| formula | functional | result |
|---|---|---|
| bimolecular gas-phase abstraction step H + WF₆ → WF₅ + HF | ωB97X-D3(BJ) | Hirshfeld charge on the W in the first product 0.94 e; H-F distance (new bond in the second product) 0.93 Å; H-F Mayer bond order (new bond in the second product) 0.97 |
| O-atom transfer WO₂Cl₂(g) + CO(g) → WOCl₂(g) + CO₂(g) | ωB97X-D3(BJ) | Hirshfeld charge on the W in the first product 0.61 e; C-O distance (new bond in the second product) 1.16 Å; C-O Mayer bond order (new bond in the second product) 2.11; Hirshfeld charge on the C in the second product 0.35 e |